Computed values

Cr2CoB2 (Immm); r2SCAN+SOC; local orbital moment on Cr for spin quantisation along the c axis: -0.002 Bohr magnetons
AlCrSe3 (P21/m, no. 11); r2SCAN+SOC; Cr orbital magnetic moment (spin quantization axis along b): -0.002 Bohr magnetons; orbital magnetic moment of chromium with spins along [−0.41 0 1]: -0.002 Bohr magnetons
CrAu8Zn2 (C2/m); r2SCAN+SOC; orbital magnetic moment of chromium with spins along [3 0 −4]: -0.024 Bohr magnetons; Cr orbital magnetic moment (spin quantization axis along b): -0.026 Bohr magnetons
KNaCoO3 (C2/c, no. 15); r2SCAN+SOC; orbital magnetic moment of cobalt with spins along [0.83 0 1]: 0.025 Bohr magnetons
Zr5MnFe4 (P4/mmm, no. 123); r2SCAN+SOC; local orbital moment on Mn for spin quantisation along the c axis: -0.003 Bohr magnetons; m_orb(Mn) for M ∥ a: -0.006 Bohr magnetons
WCrMn (Imma, no. 74); r2SCAN+SOC; orbital magnetic moment of tungsten with spins along [1 0 −4]: -0.011 Bohr magnetons; orbital magnetic moment of chromium with spins along [1 0 −4]: 0.000 Bohr magnetons; orbital magnetic moment of manganese with spins along [1 0 −4]: 0.040 Bohr magnetons; orbital magnetic moment of tungsten with spins along [1 0 0.13]: -0.002 Bohr magnetons; orbital magnetic moment of chromium with spins along [1 0 0.13]: -0.011 Bohr magnetons; orbital magnetic moment of manganese with spins along [1 0 0.13]: 0.029 Bohr magnetons
Sc2Fe3Co (P63/mmc, no. 194); r2SCAN+SOC; local orbital moment on Fe for spin quantisation along the c axis: 0.045 Bohr magnetons; m_orb(Fe) for M ∥ a: 0.044 Bohr magnetons
Ag2FeAlO4 (P-3m1, no. 164); r2SCAN+SOC; orbital magnetic moment of iron with spins along [−0.18 −0.35 1]: 0.019 Bohr magnetons; m_orb(Fe) for M ∥ a: 0.014 Bohr magnetons
MnCo6As4 (P-6m2); r2SCAN+SOC; local orbital moment on Mn for spin quantisation along the c axis: 0.012 Bohr magnetons; m_orb(Mn) for M ∥ a: 0.016 Bohr magnetons
LaFe2Ga (Pmma, no. 51); r2SCAN+SOC; local orbital moment on La for spin quantisation along the c axis: -0.009 Bohr magnetons; local orbital moment on Ga for spin quantisation along the c axis: -0.002 Bohr magnetons; m_orb(La) for M ∥ a: -0.010 Bohr magnetons; m_orb(Ga) for M ∥ a: -0.003 Bohr magnetons
Zr2MnPd9 (P4/mmm, no. 123); r2SCAN+SOC; local orbital moment on Zr for spin quantisation along the c axis: 0.003 Bohr magnetons; local orbital moment on Mn for spin quantisation along the c axis: 0.014 Bohr magnetons; m_orb(Zr) for M ∥ a: 0.002 Bohr magnetons; m_orb(Mn) for M ∥ a: 0.013 Bohr magnetons
Mn3Al9Ge (P63/mmc, no. 194); r2SCAN+SOC; local orbital moment on Mn for spin quantisation along the c axis: 0.017 Bohr magnetons; m_orb(Mn) for M ∥ a: 0.021 Bohr magnetons